Calculated properties

We ran PET-OMat-S (machine-learned potential) on CdLi2S2SiTe2 [C2] (remark: without LO-TO splitting) and found that its highest optical phonon frequency at Γ is 488 cm-1.